PBEsol run on Sb diffusion along the Σ5(310)[001] STGB in fcc Cu (remark: the same calculation in r2SCAN missed its lab check) finished: segregation energy from its most stable site in bulk Cu (negative if bound) = -1.03 eV